Crystal, System, Functional, Remark, Transition level above valence band of 4H-SiC (-3/-4) [eV], Transition level below conduction band of 4H-SiC (-3/-4) [eV], Transition level above valence band of amorphous SiO2 (-3/-4) [eV], Transition level below conduction band of amorphous SiO2 (-3/-4) [eV]
a Si vacancy near the interface of SiO2 on the polar faces of 4H-SiC (model 3), "3.2 Å into the 4H-SiC from interface 1, the Si face, (0001), of 4H-SiC against SiO2, at a site bonded to 4 C", DFT-HSE06, one site in one model; one charge is only metastable; this method missed its lab check, 3.31, -0.17, 5.78, 1.69